Computed values

1. WAs2 (C2/m), (10-1) surface, ending in As over As and W: r2SCAN meta-GGA directionally averaged tensile surface stress 2.4 N/m
2. ZrRhNaO4 (Imma): r2SCAN meta-GGA formation energy per atom -2.27 eV per atom
3. Al3ScC3(10-12) surface (P63/mmc), half a layer of C termination above Al: r2SCAN meta-GGA surface formation energy 2.31 J/m^2
4. V2Te2O9 (P21/c), Sb dopant on a Te site, lattice site 4e (0.46, 0.22, 0.56), growth environment where the defect forms most readily: r2SCAN with HSE06 band edges formation energy at the VBM for charge state +1 0.43 eV, formation energy at the VBM for charge state 0 1.76 eV, formation energy at the VBM for charge state -1 2.80 eV
5. Ruddlesden-Popper Al2La2SrO7, H in an interstitial position: r2SCAN with HSE06 band edges E(+1/-1) - E_VBM 2.96 eV, E_CBM - E(+1/-1) 1.42 eV
6. (Ba0.25Sr0.75)2CuO3 (Immm), random solid solution: r2SCAN meta-GGA formation energy per atom -2.27 eV per atom
7. AuPt3Ca4(101) surface (P4/mmm), half a layer of PtAu termination above 2 Ca: r2SCAN meta-GGA surface formation energy 0.88 J/m^2
8. LiB13C2 (Imma), vacancy on the Li sublattice: r2SCAN with HSE06 band edges acceptor ionization energy (0/-1) 0.16 eV, E_CBM - E(0/-1) 3.23 eV
9. Sr4BaO5(31-2) surface (C2/m), Sr4BaO5 termination above Sr4BaO5: r2SCAN meta-GGA position of filled surface states above the valence band edge 0.22 eV, onset of empty surface states below the bulk CB edge 0.29 eV, directionally averaged tensile surface stress 1.7 N/m
10. Mg2AsN3 (Cmc21), N self-interstitial: HSE06 hybrid DFT (remark: further charges may be stable) acceptor ionization energy (0/-1) 2.10 eV, E_CBM - E(0/-1) 2.00 eV
11. C6H8CdI2N4(100) surface (C2/c), H termination above C: r2SCAN+rVV10 directionally averaged tensile surface stress 0.0 N/m
12. WRb2O4(001) surface (C2/m), O termination above O and Rb: r2SCAN meta-GGA calculated energy gap at the surface 5.11 eV
13. SrRa2Se3 (P-3m1), N dopant on a Se site, Wyck. 1b, frac. coords. 0 0 0.5: HSE06 hybrid DFT acceptor ionization energy (0/-1) 1.95 eV, E_CBM - E(0/-1) 1.01 eV
14. InMg2AgTe4 (I-42m), vacancy on the Ag sublattice: r2SCAN+rVV10 with HSE06 band edges (remark: further charges may be stable) no. of unpaired e⁻ (charge 0) 1, no. of unpaired e⁻ (charge -1) 0.00
15. stannite SnCdCu2S4, N dopant on a S site, growth conditions giving the lowest defect formation energy: r2SCAN with HSE06 band edges formation energy at the VBM for charge state +1 3.82 eV, formation energy at the VBM for charge state 0 3.31 eV, formation energy at the VBM for charge state -1 3.41 eV
16. BaZr0.25Nb0.75O3 (Pm-3m), random solid solution: r2SCAN meta-GGA formation energy per atom -3.23 eV per atom